First-principles data

We ran hybrid DFT (HSE06) on Ca₃Ti₂O₇ (space group I4/mmm, #139) and found that its net magnetization is 0.00 μ_B/atom.

When SrPd5Sn3 (space group Cmcm) is calculated with DFT (r2SCAN), the net magnetization is 0.00 μ_B/atom.